* amorphous InGaZnO₄ with a low mass density of 4.75 g cm⁻³, Zn atom (bonded to 4 O; 3.15 Å from the defect) at interstitial H (charge -1; as H on metal; nearest metals In at 1.8 Å, Ga at 2.8 Å, In at 3.1 Å, In at 3.1 Å and Zn at 3.2 Å): r2SCAN (remark: not checked against measurements; a learned potential made the glass; usually not the lowest form at this charge; without the cell's charged background, about 0.2 eV higher per unit of positive charge; with the core hole its sign may differ) Zn 1s binding energy shift without final-state effects, relative to the Zn average in the defect-free film -0.31 eV, initial-state Zn 1s core-level shift (CLS) from the same atom's binding energy in the pristine structure -0.11 eV
* a-In–Ga–Zn–O with cation ratio In:Ga:Zn = 1:1:2, Zn atom (bonded to 4 O; 3.44 Å from the defect) at an O vacancy holding two H (charge 0; as two H on metals; the missing O was bonded to 3 In and 1 Zn; nearest metals In at 2.1 Å, Zn at 2.3 Å, In at 2.5 Å, In at 2.6 Å and Zn at 3.4 Å): r2SCAN (remark: not checked against measurements; a learned potential made the glass; includes a lasting rearrangement of the glass; with the core hole its sign may differ) Zn 1s binding energy shift without final-state effects, relative to the Zn average in the defect-free film 0.36 eV, initial-state Zn 1s core-level shift (CLS) from the same atom's binding energy in the pristine structure -0.43 eV
* amorphous oxide of Ga and Zn in the atomic ratio 1:1, Zn atom (bonded to 4 O; 3.39 Å from the defect) at interstitial H (charge -1; as H on metal; nearest metals Ga at 1.6 Å, Ga at 2.2 Å, Ga at 3.0 Å, Zn at 3.1 Å and Zn at 3.3 Å): r2SCAN (remark: not checked against measurements; a learned potential made the glass; usually not the lowest form at this charge; without the cell's charged background, about 0.2 eV higher per unit of positive charge; with the core hole its sign may differ) Zn 1s binding energy shift without final-state effects, relative to the Zn average in the defect-free film 0.32 eV, initial-state Zn 1s core-level shift (CLS) from the same atom's binding energy in the pristine structure 0.04 eV
* a-In–Ga–Zn–O with cation ratio In:Ga:Zn = 2:1:1, Zn atom (bonded to 4 O; 3.56 Å from the defect) at an O vacancy (charge +2; the missing O was bonded to 2 In, 1 Ga and 1 Zn; nearest metals Zn at 2.2 Å, Ga at 2.4 Å, In at 2.4 Å, In at 2.6 Å and Zn at 3.5 Å): r2SCAN (remark: not checked against measurements; a learned potential made the glass; without the cell's charged background, about 0.2 eV higher per unit of positive charge; with the core hole its sign may differ) Zn 1s binding energy shift without final-state effects, relative to the Zn average in the defect-free film 0.35 eV, initial-state Zn 1s core-level shift (CLS) from the same atom's binding energy in the pristine structure 0.20 eV
* amorphous oxide of In and Zn in the atomic ratio 1:1, Zn atom (bonded to 5 O; 3.98 Å from the defect) at interstitial H (charge -1; as H on metal; nearest metals Zn at 1.8 Å, In at 1.9 Å, Zn at 2.0 Å, Zn at 3.0 Å and In at 3.1 Å): r2SCAN (remark: not checked against measurements; a learned potential made the glass; it may ionize in a larger cell; usually not the lowest form at this charge; without the cell's charged background, about 0.2 eV higher per unit of positive charge; with the core hole its sign may differ) Zn 1s binding energy shift without final-state effects, relative to the Zn average in the defect-free film -0.32 eV, initial-state Zn 1s core-level shift (CLS) from the same atom's binding energy in the pristine structure -0.04 eV
* amorphous In-Zn oxide (In:Zn = 1:3), Zn atom (bonded to 3 O; to 4 O without the defect; 1.34 Å from the defect) at an O vacancy holding one H (charge -1; as H on metal; the missing O was bonded to 4 Zn; nearest metals Zn at 1.3 Å, Zn at 1.7 Å, Zn at 1.7 Å, Zn at 2.8 Å and In at 3.3 Å): r2SCAN (remark: not checked against measurements; a learned potential made the glass; it may ionize in a larger cell; metals trap two of the electrons, and in HSE06 such forms are almost never as stable as charge +1; includes a lasting rearrangement of the glass; without the cell's charged background, about 0.2 eV higher per unit of positive charge; with the core hole its sign may differ) Zn 1s binding energy shift without final-state effects, relative to the Zn average in the defect-free film 0.65 eV, initial-state Zn 1s core-level shift (CLS) from the same atom's binding energy in the pristine structure 0.67 eV
* a-In–Ga–Zn–O with cation ratio In:Ga:Zn = 4:2:3, Zn atom (bonded to 4 O; 2.50 Å from the defect) at interstitial H (charge +1; as a hydroxyl; nearest metals Zn at 2.4 Å, In at 2.5 Å, Zn at 2.5 Å, In at 2.6 Å and In at 2.6 Å): r2SCAN (remark: not checked against measurements; a learned potential made the glass; without the cell's charged background, about 0.2 eV higher per unit of positive charge; with the core hole its sign may differ) Zn 1s binding energy shift without final-state effects, relative to the Zn average in the defect-free film 0.22 eV, initial-state Zn 1s core-level shift (CLS) from the same atom's binding energy in the pristine structure 0.28 eV
* a-In–Ga–Zn–O with cation ratio In:Ga:Zn = 2:1:2, Zn atom (bonded to 4 O; 2.97 Å from the defect) at interstitial H (charge -1; as a hydroxyl; nearest metals In at 2.6 Å, In at 2.6 Å, Zn at 2.7 Å, Zn at 2.8 Å and Zn at 3.0 Å): r2SCAN (remark: not checked against measurements; a learned potential made the glass; it may ionize in a larger cell; metals trap two of the electrons, and in HSE06 such forms are almost never as stable as charge +1; includes a lasting rearrangement of the glass; without the cell's charged background, about 0.2 eV higher per unit of positive charge; with the core hole its sign may differ) Zn 1s binding energy shift without final-state effects, relative to the Zn average in the defect-free film -0.03 eV, initial-state Zn 1s core-level shift (CLS) from the same atom's binding energy in the pristine structure -0.14 eV
* a-In–Ga–Zn–O with cation ratio In:Ga:Zn = 2:2:1, Zn atom (bonded to 5 O; to 4 O without the defect; 3.27 Å from the defect) at interstitial H (charge -1; as H on metal; nearest metals Zn at 1.6 Å, In at 1.9 Å, In at 3.0 Å, Zn at 3.3 Å and Zn at 3.3 Å): r2SCAN (remark: not checked against measurements; a learned potential made the glass; usually not the lowest form at this charge; includes a lasting rearrangement of the glass; without the cell's charged background, about 0.2 eV higher per unit of positive charge; with the core hole its sign may differ) Zn 1s binding energy shift without final-state effects, relative to the Zn average in the defect-free film -0.49 eV, initial-state Zn 1s core-level shift (CLS) from the same atom's binding energy in the pristine structure -0.49 eV
* a-In–Ga–Zn–O with cation ratio In:Ga:Zn = 3:2:1, Zn atom (bonded to 4 O and 1 H; to 5 O without the defect; 1.93 Å from the defect) at an O vacancy holding one H (charge +1; as H on metal; the missing O was bonded to 2 In and 1 Zn; nearest metals In at 1.9 Å, Zn at 2.3 Å, In at 2.6 Å, Ga at 2.9 Å and Ga at 3.3 Å): r2SCAN (remark: not checked against measurements; a learned potential made the glass; includes a lasting rearrangement of the glass; without the cell's charged background, about 0.2 eV higher per unit of positive charge; with the core hole its sign may differ) Zn 1s binding energy shift without final-state effects, relative to the Zn average in the defect-free film 0.15 eV, initial-state Zn 1s core-level shift (CLS) from the same atom's binding energy in the pristine structure 0.78 eV
* amorphous oxide of Ga and Zn in the atomic ratio 2:1, Zn atom (bonded to 4 O; 2.39 Å from the defect) at an O vacancy holding two H (charge +2; as one H on metal and a hydroxyl; the missing O was bonded to 3 Ga; nearest metals Ga at 1.6 Å, Ga at 2.0 Å, Ga at 2.3 Å, Zn at 3.1 Å and Ga at 3.2 Å): r2SCAN (remark: not checked against measurements; a learned potential made the glass; without the cell's charged background, about 0.2 eV higher per unit of positive charge; with the core hole its sign may differ) Zn 1s binding energy shift without final-state effects, relative to the Zn average in the defect-free film 0.36 eV, initial-state Zn 1s core-level shift (CLS) from the same atom's binding energy in the pristine structure 0.61 eV
* a-In–Ga–Zn–O with cation ratio In:Ga:Zn = 1:3:2, Zn atom (bonded to 4 O; 3.87 Å from the defect) at interstitial H (charge -1; as a hydroxyl; nearest metals Ga at 2.4 Å, Ga at 2.4 Å, In at 2.6 Å, In at 2.6 Å and Ga at 3.0 Å): r2SCAN (remark: not checked against measurements; a learned potential made the glass; it may ionize in a larger cell; metals trap two of the electrons, and in HSE06 such forms are almost never as stable as charge +1; without the cell's charged background, about 0.2 eV higher per unit of positive charge; with the core hole its sign may differ) Zn 1s binding energy shift without final-state effects, relative to the Zn average in the defect-free film 0.25 eV, initial-state Zn 1s core-level shift (CLS) from the same atom's binding energy in the pristine structure 0.04 eV
* a-In–Ga–Zn–O with cation ratio In:Ga:Zn = 3:1:2, Zn atom (bonded to 4 O; 3.94 Å from the defect) at an O vacancy (charge 0; the missing O was bonded to 2 In and 2 Zn; nearest metals Zn at 1.7 Å, In at 2.0 Å, Zn at 2.3 Å, In at 2.5 Å and In at 3.2 Å): r2SCAN (remark: not checked against measurements; a learned potential made the glass; it may ionize in a larger cell; with the core hole its sign may differ) Zn 1s binding energy shift without final-state effects, relative to the Zn average in the defect-free film 0.13 eV, initial-state Zn 1s core-level shift (CLS) from the same atom's binding energy in the pristine structure -0.06 eV
* amorphous In-Zn oxide (In:Zn = 2:1), Zn atom (bonded to 4 O; 2.74 Å from the defect) at interstitial H (charge -1; as H on metal; nearest metals Zn at 1.7 Å, In at 2.0 Å, Zn at 2.7 Å, In at 2.8 Å and In at 3.2 Å): r2SCAN (remark: not checked against measurements; a learned potential made the glass; usually not the lowest form at this charge; without the cell's charged background, about 0.2 eV higher per unit of positive charge; with the core hole its sign may differ) Zn 1s binding energy shift without final-state effects, relative to the Zn average in the defect-free film -0.07 eV, initial-state Zn 1s core-level shift (CLS) from the same atom's binding energy in the pristine structure 0.08 eV
* amorphous oxide of Ga and Zn in the atomic ratio 1:5, Zn atom (bonded to 4 O; 3.81 Å from the defect) at an O vacancy holding one H (charge +1; as H on metal; the missing O was bonded to 1 Ga and 3 Zn; nearest metals Zn at 1.5 Å, Zn at 2.1 Å, Zn at 2.1 Å, Ga at 2.4 Å and Zn at 3.4 Å): r2SCAN (remark: not checked against measurements; a learned potential made the glass; without the cell's charged background, about 0.2 eV higher per unit of positive charge; with the core hole its sign may differ) Zn 1s binding energy shift without final-state effects, relative to the Zn average in the defect-free film -0.22 eV, initial-state Zn 1s core-level shift (CLS) from the same atom's binding energy in the pristine structure 0.03 eV
* a-In–Ga–Zn–O with cation ratio In:Ga:Zn = 5:1:3, Zn atom (neighbours O at 1.93, 1.97, 2.01 and 2.02 Å; nearest metal In at 3.05 Å; 2.17 Å from the defect) at interstitial H (charge +1; as a hydroxyl; nearest metals Zn at 2.2 Å, Ga at 2.5 Å, In at 2.7 Å, In at 2.7 Å and In at 2.7 Å): r2SCAN (remark: not checked against measurements; a learned potential made the glass; the structure isn't a minimum in HSE06; without the cell's charged background, about 0.2 eV higher per unit of positive charge; with the core hole its sign may differ) Zn 1s binding energy shift without final-state effects, relative to the Zn average in the defect-free film 0.23 eV, initial-state Zn 1s core-level shift (CLS) from the same atom's binding energy in the pristine structure 0.50 eV